Calculations on the (010) surface of HfTiGe2 (space group Amm2) (5.7 Å film) with PBEsol yield a ⟨dNN⟩ of 2.671 angstrom, a film thickness t from the outermost nuclear positions of 4.108 angstrom and a separation of the closest pair of atoms of 2.593 angstrom.
Calculations on orthorhombic Si3C2Ge (110) (space group C2221) (4.5 Å thin film) with PBE yield an ionization energy of 4.24 eV.
With r2SCAN+rVV10, we obtain for a 2D slab of trigonal platinum(IV) sulfide (space group P-3m1) (2 ML) an EA of 4.85 eV.
With PBE, we obtain for a neutral vacancy on the indium sublattice in trigonal indium(III) antimonide (space group P3m1) (36-atom cell, In-rich growth conditions) a defect formation enthalpy ΔHf of 2.33 eV.